Computed values

otherwise H-covered Si(001)-2×1, with one P atom just under the site, reaction Cl* + H* → HCl(g) (recombinative desorption) at the two atoms of one dimer (Si-Cl and Si-H), 2.36 nm² cell | transition-state theory on r2SCAN+rVV10 (remark: this method missed its lab check on barriers) | log10 of k in 1/s for the activated step at a temperature of 400 °C -1.2 | log10 of k in 1/s for the activated step at a temperature of 600 °C 2.3 | log10 of k in 1/s for the activated step at a temperature of 800 °C 4.5 | log10 of k in 1/s for the activated step at a temperature of 1000 °C 6.0
the asymmetric 40.5° grain boundary (5 -14 3)/(-5 -13 6) (Σ23) in fcc Ag | GGA-PBEsol (remark: not checked against measurements) | excess energy of the grain boundary per unit area 0.72 J m⁻²
Rh(CH$_{2}$CHCH$_{2}$)* → Rh* + CH$_{2}$CHCH$_{2}$* on the Rh(211) surface | RPBE//rev-vdW-DF2 (remark: this method puts whole depositions too far uphill) | reaction energy E$_{rxn}$, non-interacting separate adsorbates -0.23 eV
α-quartz silica (P3$_{2}$21), $\mathrm{Cu_{i}}$, in the most stable geometry along its diffusion pathway | GGA-PBEsol (remark: not checked against measurements) | P$_{min}$ (q = +1, E$_{F}$ at VBM), lowest principal value of the elastic dipole tensor P$_{ij}$ (P > 0 for expansion) 0.4 eV | P$_{2}$ (principal elastic dipole components ordered P$_{1}$ ≤ P$_{2}$ ≤ P$_{3}$, positive = expansive), q = +1, E$_{F}$ = E$_{VBM}$ 0.8 eV | maximum eigenvalue of the elastic dipole tensor P$_{ij}$ for q = +1 and E$_{F}$ = E$_{VBM}$ (positive = expansive) 2.7 eV
clean Al(111), Cl atom (bonded to Al, and to Al of the surface) of intact adsorbed AlMe2Cl, adsorbate coverage of 0.91 per nm² | RPBE ΔSCF on r2SCAN+rVV10 geometries (remark: its lab check passed, but had no case like this) | Cl 2p3/2 binding energy (referenced to the Fermi level, calibrated to one measured line) 199.23 eV
CH$_{3}$I on the mixed silicon/titanium-terminated Ti$_{5}$Si$_{3}$ (0001) surface | rev-vdW-DF2 (remark: the program warned about an electronic state; some starts fell apart, so it may be short-lived) | nearest surface Ti distance from adsorbate I 2.83 Å | intra-adsorbate C–H bond length 1.09 Å | intra-adsorbate C–I bond length 2.30 Å
gas-phase silylation reaction SiH$_{3}$N(CH$_{3}$)$_{2}$ + Si$_{2}$H$_{6}$ → CH$_{3}$N(CH$_{3}$)SiH$_{2}$SiH$_{3}$ + SiH$_{4}$ | ωB97X-D3(BJ) | entropy of activation at 298 K and 1 bar (singlet pathway, from separated reactants) -186.0 J/(mol K) | zero-point energy of the singlet transition state relative to the separated reactants 10.5 kJ/mol
bare GaN(10-10) surface, Cl atom (bonded to Ga of the surface) of reacted SiH2Cl2 (split into ClH2Si (on Ga and N) and Cl (on Ga)), adsorbate coverage of 1.01 per nm² | HSE06 ΔSCF on r2SCAN+rVV10 geometries (remark: not checked against measurements; other products may be lower) | Cl 2p3/2 binding energy shift relative to Cl bonded to Si in gas-phase SiH$_{2}$Cl$_{2}$ -2.75 eV
low-density amorphous InGaZnO$_{4}$ (5.53 g/cm³), O atom (bonded to 1 Ga and 3 Zn at 1.89 to 2.31 Å), non-defective cell, melt-quench realization 2 | r2SCAN with semicore states (remark: such values missed their lab check; a learned potential made the glass) | ¹⁷O quadrupolar coupling constant C_Q 3.97 MHz
non-crystalline In-Ga oxide of metal composition In:Ga = 1:5, Ga atom (neighbours O at 1.88, 1.92, 1.93, 1.96 and 2.04 Å; nearest metal Ga at 2.87 Å; 5.18 Å from the defect) at interstitial H (charge 0; as a hydroxyl; nearest metals Ga at 2.1 Å, Ga at 2.4 Å, In at 2.7 Å, Ga at 2.7 Å and Ga at 3.3 Å) | r2SCAN meta-GGA (remark: a learned potential made the glass; this form is never the stable one in HSE06) | s-channel spin population in the atom's projector augmented-wave sphere 0.005 electrons | p contribution to the atom's net spin in its projector augmented-wave (PAW) sphere 0.004 electrons | d-orbital spin population in the atom's PAW sphere 0.001 electrons
O-loss channel forming SbBr$_{2}$⁻ in DEA to gaseous SbOBr$_{2}$ | PBE0-D3(BJ)//ωB97X-D3(BJ) (remark: not checked against measurements; a ground state's spin is unsure) | thermochemical threshold E$_{th}$(0 K) 0.92 eV
gas-phase dissociative electron attachment e⁻ + Mg(NH2)(OtBu) → Mg(OtBu) + NH2⁻ | B2GP-PLYP-D3(BJ)//ωB97X-D3(BJ) (remark: not checked against measurements) | thermochemical threshold E$_{th}$(0 K) 2.85 eV
clean W(110), reaction HfCp(NMe2)3 → C11H22HfN3* + H* (by C-H scission; HfCp(NMe2)3 = (cyclopentadienyl)tris(dimethylamido)hafnium) at a full inhibitor layer of butanal (bound by butanal → C4H7O* + ½ H2; 4.0 per nm²), 1.48 nm² supercell, gas pressure 10 Pa | transition-state theory on r2SCAN+rVV10 (remark: not checked against measurements; a product has no bond to the surface, and might desorb; assumes that the H is carried off; with estimated vibrations) | log10(net TOF / s⁻¹) at 150 °C, without competing reactions -21.1 | log10(net TOF / s⁻¹) at 250 °C, without competing reactions -18.5 | log10(net TOF / s⁻¹) at 350 °C, without competing reactions -16.6
O-deficient orthorhombic Pca2_1 Hf$_{0.5}$Zr$_{0.5}$O$_{2}$ with uncompensated vacancies on 4.69% of the O sites, zero stress, one Hf$_{16}$Zr$_{16}$O$_{61}$ special quasirandom structure (SQS) | r2SCAN+rVV10 (remark: not checked against measurements) | unit-cell dimension a 5.246 Å | b-axis lattice constant 5.041 Å | unit-cell edge c 5.033 Å
amorphous multicomponent oxide with In, Ga and Zn cations in a mole ratio of 2:1:3, In atom (neighbours O at 2.08, 2.09, 2.13, 2.14, 2.33 and 2.64 Å; nearest metal Ga at 3.02 Å; 4.97 Å from the defect) at an O vacancy (charge +1; the missing O was bonded to 1 In and 2 Zn; nearest metals Zn at 1.6 Å, In at 2.0 Å, Zn at 2.5 Å, Zn at 3.3 Å and Zn at 3.4 Å) | r2SCAN meta-GGA (remark: a learned potential made the glass; the structure isn't a minimum in HSE06; it may ionize in a larger cell; this form is never the stable one in HSE06) | s-channel spin population in the atom's projector augmented-wave sphere 0.003 electrons | p contribution to the atom's net spin in its projector augmented-wave (PAW) sphere 0.001 electrons | d-orbital spin population in the atom's PAW sphere 0.001 electrons
hydroxylated monoclinic ZrO2(-111), with 4.5 bridging OH per nm², carrying the product of O-H* + RuCp2 → O-Ru(C5H5)* + CpH, reaction Ru(C5H5)* + H2 → RuH(C5H5)* + H* (with that H on an atom that held the fragment), supercell area of 1.33 nm² | rev-vdW-DF2//r2SCAN+rVV10 (remark: not checked against measurements; the precursor's own reaction is doubtful) | reaction energy from the separated reactants to the adsorbed products -0.45 eV